Q: What does PBEsol give for MgZnO₂ in P3m1, trigonal (+1.5% biaxial strain in the (0001) plane)?
A: The bulk modulus is 122 GPa.

Task: estimate the PBEsol result for CaRh₂P₂ in I4/mmm, tetragonal.
Answer: bulk modulus 151 GPa